Simulation summary

crystal & symmetry & theory & lowest optical phonon at the zone centre (negative if imaginary) [cm⁻¹] \\
\hline
InAg7O4 & P2/m & MACE-MPA-0 (machine-learned potential) & 17.64 \\